DFT results

1. MgAgAs-type ErNiSb: r²SCAN CBM effective mass 0.64 m0
2. Ba₂CoTeO₆ in Fm3̄m: r²SCAN+U CBM effective mass 0.32 m0
3. Mn5V(PO4)6 in P1: r²SCAN+U CBM effective mass 1.20 m0
4. FeAsO₄ in Imma: r²SCAN+U CBM effective mass 18.00 m0
5. SrSeF₆ in Fm3̄m: r²SCAN CBM effective mass 2.10 m0
6. La₂MgPdO₆ in P2₁/c: r²SCAN CBM effective mass 1.90 m0
7. CsLiSi₂O₅ in P2₁: r²SCAN CBM effective mass 0.48 m0
8. Mg3HgSe4 in Pmn21: r²SCAN+rVV10 CBM effective mass 0.22 m0
9. Ra₄NiRe₂O₁₂ in R3̄m: r²SCAN+U CBM effective mass 2.20 m0
10. thortveitite-type Co₂As₂O₇: r²SCAN+U CBM effective mass 0.39 m0
11. CsCrP₂SeS₆ in C2: r²SCAN+rVV10 CBM effective mass 5.60 m0
12. NaRaSc(BO₃)₂ in R3̄: r²SCAN CBM effective mass 0.83 m0